Task: estimate the DFT-PBE result for spinel ferrous orthotitanate in Fd-3m, cubic.
Answer: a-axis length 8.524 Å, theoretical density 4.795 g/cm³ and average distance from each atom to its closest neighbor 1.932 Å
Experiment gives it a = 8.52 Å (H1_1 (spinel type), diffraction) and a density of 4.78 g/cm³ (ulvöspinel, specific gravity of mineral).